Computed values

| crystal | symmetry | system | functional | remark | result |
|---|---|---|---|---|---|
| pristine (101) facet of anatase TiO<sub>2</sub> | - | etch step *TiCl3 + HCl(g) → *TiCl3-Cl + H (on 1 O) (HCl splitting its H-Cl bond; once the site has reacted with 3 HCl), in-plane supercell area: 1.16 nm2 | r2SCAN+rVV10 | not checked against measurements; other bonds change too; the product isn't quite the equation's | E(product) − E(separated reactants) -0.96 eV |
| gas-phase ion-pair formation e⁻ + GeMe3(NH2) → GeMe3⁺ + NH2⁻ + e⁻ | - | - | PBE0-D3(BJ)//ωB97X-D3(BJ) | not checked against measurements | thermodynamic threshold energy at 0 K 9.39 eV |
| orthorhombic iridium monosilicide (IrSi) | Pnma, No. 62 | Ir monovacancy | r²SCAN | the perfect crystal would probably distort at 0 K; the crystal distorts easily, so it may depend on the cell | ΔV<sub>rel</sub>, 96-site supercell -3.6 Å³ |
| a-Al<sub>2</sub>O<sub>3</sub> with a surface OH coverage of 7.2 per nm² | - | reaction [C5H7O2]* + Mo(CO)6 → [C5H7O2]Mo(CO)5* + CO at a full inhibitor layer of acetylacetone (enol) (bound by Hacac + OH* → C5H7O2* + H2O; 3.6 per nm²), in-plane cell area 1.11 nm², pressure of the gas 10 Pa | transition-state theory on optB88-vdW//r2SCAN+rVV10 | not checked against measurements; one patch of a glass that a learned potential made; the slab has a lower form; with estimated vibrations | log10 of the site-normalized net reaction rate in s⁻¹ at 150 °C, with competing channels neglected -6.6; log10 of the site-normalized net reaction rate in s⁻¹ at 250 °C, with competing channels neglected -5.3; log10 of the site-normalized net reaction rate in s⁻¹ at 350 °C, with competing channels neglected -4.3 |